r²SCAN+U run on orthorhombic VMnKO4 (space group Cmcm, #63) finished: total magnetic moment per atom = 0.00 μ_B/atom
HSE06 run on K3AgAu2Bi2 (space group Pm) finished: calculated smallest direct gap = 0.69 eV